Computed values

HISS gives a (001)-oriented slab of Au₂Cu₃Al₂ (slab thickness of about 13 Å, indexed in the ordered cell, Al atoms nearest the surface replaced with Ga) a calculated band gap of 0.00 eV.